Computed values

According to PBEsol, trigonal GaAl₂As₃ (space group P3m1, #156) (+2% biaxial strain in (112̄0), no Poisson relaxation) has a strain energy E_s of 9.437 meV per atom and a mean in-plane stress σ_∥ (positive = tensile) of 3.201 GPa.

At the SevenNet-l3i5 (machine-learned potential) level, Ga5AlN6 (space group Cm) (-2.4% biaxial strain in the (001) plane) shows a strain energy E_s of 13.82 meV per atom and a mean in-plane stress σ_∥ (positive = tensile) of -8.237 GPa.

According to MACE-MPA-0 (machine-learned potential), Hf3Nb5N8 (space group Fmm2) (+3% biaxial strain in the (001) plane) has a strain energy E_s of 34.56 meV per atom and a mean in-plane stress σ_∥ (positive = tensile) of 15.88 GPa.

At the PBE level, In5AlPSb5 (space group Cm) (+2% uniaxial strain along [100], other dimensions held) shows a strain energy E_s of 2.659 meV per atom and a σ_uniaxial (tensile > 0) of 1.251 GPa.

At the PET-OMat-S (machine-learned potential) level, rhombohedral CaCN₂ (space group R3̄m, #166) (+2.4% strain along the [112̄0] axis, no transverse cell relaxation) shows a strain energy E_s of 2.462 meV per atom and a σ_uniaxial (tensile > 0) of 2.178 GPa.

At the PBE level, In2Ga2AlSb5 (space group R3m) (+1.5% biaxial strain in the (0001) plane) shows a strain energy E_s of 3.960 meV per atom and a mean in-plane stress σ_∥ (positive = tensile) of 1.260 GPa.

According to SevenNet-l3i5 (machine-learned potential), tetragonal Ti₂Ga₂SnGe (space group P4mm, #99) (uniaxial [110] strain of +0.5%) has a strain energy E_s of 0.116 meV per atom and a σ_uniaxial (tensile > 0) of 0.403 GPa.

At the SevenNet-l3i5+D3(BJ) (machine-learned potential) level, orthorhombic Cs₂Sn₂Br₃I₃ (space group Cmmm, #65) (-1.5% strain along the [100] axis, no transverse cell relaxation) shows a strain energy E_s of 1.327 meV per atom and a σ_uniaxial (tensile > 0) of -0.688 GPa.

According to PBEsol, cubic LaAlO₃ (space group Pm3̄m, #221) ((001) plane strained biaxially by -2.25%) has a strain energy E_s of 15.05 meV per atom and a mean in-plane stress σ_∥ (positive = tensile) of -10.13 GPa.

According to GFN1-xTB (tight binding), orthorhombic Ti₃HfCN₃ (space group Amm2, #38) ((100) plane strained biaxially by +0.75%) has a strain energy E_s of 1.477 meV per atom and a mean in-plane stress σ_∥ (positive = tensile) of 2.942 GPa.

At the EAM (force field) level, monoclinic Fe₃Pt₆Ni₂Ag (space group C2/m, #12) ((010) plane strained biaxially by +2.4%) shows a strain energy E_s of 14.11 meV per atom and a mean in-plane stress σ_∥ (positive = tensile) of 7.104 GPa.

According to PET-OMAD-S (machine-learned potential), TiWO5 (space group Pmn21) (+1.2% biaxial strain in the (001) plane) has a strain energy E_s of 2.949 meV per atom and a mean in-plane stress σ_∥ (positive = tensile) of 2.950 GPa.

According to PET-OMat-S+D3(BJ) (machine-learned potential), monoclinic Sc₄InN₅ (space group C2/m, #12) (uniaxial [001] strain of +0.8%) has a strain energy E_s of 0.811 meV per atom and a σ_uniaxial (tensile > 0) of 2.781 GPa.

According to PET-OMAD-S (machine-learned potential), rhombohedral RbYS₂ (space group R3̄m, #166) ((112̄0) plane strained biaxially by +1%) has a strain energy E_s of 1.475 meV per atom and a mean in-plane stress σ_∥ (positive = tensile) of 0.894 GPa.

At the PET-OMAD-S (machine-learned potential) level, MnP-type RhGe (+1.2% shear deformation between [001] and [010]) shows a strain energy E_s of 0.387 meV per atom and a shear stress of 0.771 GPa.

According to PET-MAD-S 1.6+D3(BJ) (machine-learned potential), rhombohedral ZnCdSn₂O₆ (space group R3, #146) (uniaxial [0001] strain of +1.2%) has a strain energy E_s of 0.843 meV per atom and a σ_uniaxial (tensile > 0) of 1.834 GPa.

According to PET-MAD-S 1.6 (machine-learned potential), monoclinic Ag₅CuSn₂ (space group Pm, #6) (uniaxial [001] strain of -1.5%) has a strain energy E_s of 0.568 meV per atom and a σ_uniaxial (tensile > 0) of -0.718 GPa.

At the PET-OMat-S (machine-learned potential) level, tetragonal Mn₂Co₂N (space group P4/mmm, #123) ((110) plane strained biaxially by -1%) shows a strain energy E_s of 2.119 meV per atom and a mean in-plane stress σ_∥ (positive = tensile) of -3.287 GPa.

At the PET-OMAD-S+D3(BJ) (machine-learned potential) level, WMoS4 (space group P-6m2) (+3% biaxial strain in the (0001) plane) shows a strain energy E_s of 27.09 meV per atom and a mean in-plane stress σ_∥ (positive = tensile) of 8.397 GPa.

According to PET-OMat-S+D3(BJ) (machine-learned potential), Hf2TiS6 (space group P-3m1) (+1.6% biaxial strain in the (0001) plane) has a strain energy E_s of 5.547 meV per atom and a mean in-plane stress σ_∥ (positive = tensile) of 2.628 GPa.

At the PET-MAD-S 1.6 (machine-learned potential) level, NiWNb2Mo4 (space group P4/mmm) (+0.5% biaxial strain in the (001) plane) shows a strain energy E_s of 0.716 meV per atom and a mean in-plane stress σ_∥ (positive = tensile) of 1.450 GPa.

According to r2SCAN, B-Ta2O5 (space group C2/c) (+2.4% biaxial strain in the (001) plane) (remark: doubtful) has a strain energy E_s of 11.57 meV per atom.

According to EAM (force field), hexagonal TaWCo₆ (space group P6̄m2, #187) ((112̄0) plane strained biaxially by -3.6%) has a strain energy E_s of 1.401 meV per atom and a mean in-plane stress σ_∥ (positive = tensile) of -3.347 GPa.

According to PET-OMAD-S (machine-learned potential), ZrSi2N4 (space group Pm) (+2% uniaxial strain along [100], other dimensions held) has a strain energy E_s of 2.345 meV per atom and a σ_uniaxial (tensile > 0) of 2.847 GPa.

According to PBEsol, hexagonal K₅AuAs₂ (space group P6₃/mmc, #194) (+1.6% biaxial strain in (101̄0), no Poisson relaxation) has a strain energy E_s of 2.255 meV per atom and a mean in-plane stress σ_∥ (positive = tensile) of 0.685 GPa.

At the PBE level, zinc blende HgTe (uniaxial [110] strain of -0.8%) shows a strain energy E_s of 0.245 meV per atom and a σ_uniaxial (tensile > 0) of -0.275 GPa.

According to MEAM (force field), tetragonal CSi₅ (space group I4̄m2, #119) (+2.25% shear deformation between [100] and [001]) has a strain energy E_s of 2.172 meV per atom and a shear stress of 1.845 GPa.

According to SevenNet-l3i5 (machine-learned potential), cubic Nb₃Sn (space group Pm3̄m, #221) (-1.5% biaxial strain in (111), no Poisson relaxation) has a strain energy E_s of 9.301 meV per atom and a mean in-plane stress σ_∥ (positive = tensile) of -5.397 GPa.

At the SevenNet-0 (machine-learned potential) level, cubic AlB₃N₄ (space group P4̄3m, #215) (uniaxial [111] strain of +4.5%) shows a strain energy E_s of 22.59 meV per atom and a σ_uniaxial (tensile > 0) of 22.29 GPa.

According to PET-OMat-S (machine-learned potential), rhombohedral Gd₂SeP (space group R3̄m, #166) ((0001) plane strained biaxially by +0.5%) has a strain energy E_s of 0.445 meV per atom and a mean in-plane stress σ_∥ (positive = tensile) of 0.584 GPa.

At the PBEsol level, wurtzite MgO (space group P63mc) (+3% shear strain between [11-20] and [1-100]) shows a strain energy E_s of 1.558 meV per atom and a shear stress of 1.355 GPa.

According to PET-MAD-S 1.6 (machine-learned potential), orthorhombic AuPb₄ (space group Ccce, #68) (+1.5% shear deformation between [100] and [001]) has a strain energy E_s of 0.304 meV per atom and a shear stress of 0.226 GPa.